formula	system	method	remark	base-10 logarithm of the zero-point-corrected forward rate in s⁻¹ at 125 °C	base-10 logarithm of the zero-point-corrected forward rate in s⁻¹ at 400 °C
unsaturated bond on Si coordinated by two Si atoms and one O atom close to where the HfO2/SiO2 film meets the Si(001) surface (model 2)	0.5 Å into the Si from interface 1, the upper (001) face of Si against SiO2, total charge -1, reaction: Si-H + H in a bond of the channel → bare Si + H2	r²SCAN + transition-state theory with a kT/h prefactor	one path at one site in one model; the bonds that change differ from those named; an end point may not be fully relaxed; the reactants have a lower arrangement; the same calculation in HSE06 missed its lab check	0.2	5.7